Computed values

unsupported (10-10) nanosheet of 6 cation layers taken from the wurtzite polymorph of AlN (P6_3mc), 2×1 cell, with 4 H2O taken up on each face per 31 Å² cell | LDA on r²SCAN+rVV10 geometries (remark: not checked against measurements) | relative energy (bulk P63mc wurtzite plus free H2O at 0 K set to zero) -452.2 meV per cation
a free-standing (10-10) film of 6 cation layers cut from wurtzite (P63mc) GaN, 2×1 cell, with 1 H2O taken up on each face per 33 Å² cell | LDA on r²SCAN+rVV10 geometries (remark: not checked against measurements) | relative energy (bulk P63mc wurtzite plus free H2O at 0 K set to zero) 113.0 meV per cation